First-principles data

DFT-r2SCAN gives Sc3HfZr2 in Pmmn a partial DOS of Sc 3d states at E_F per eV and Sc atom of 1.08, a partial DOS of Hf 5d states at E_F per eV and Hf atom of 0.94 and a partial DOS of Zr 4d states at E_F per eV and Zr atom of 0.94.